Simulation summary

rhombohedral Pt4 Rb1 Y1 (R-3m) was studied in GGA-PBEsol, where its ΔH_f equals -0.61 eV atom⁻¹.

Within r2SCAN+rVV10, tetragonal Cu4 S4 Ti1 (I-42m) is found to have an atomic volume of 16.9 Å3/atom.

triclinic Al8 Fr1 Li3 Sb4 Te8 (P1) was studied in r2SCAN+D4, where its atomic volume equals 30.7 Å3/atom.

Within r2SCAN+U, perovskite Mn2FeSbO6 (11-3) is found to have a surface energy of 1.23 J/m².